Computed values

compound  space group  case  method  computed lowest direct bandgap [eV]
Rb$_2$TlBr$_3$  Immm, #71  on the lattice of K2TlBr3  RS-DDH  5.465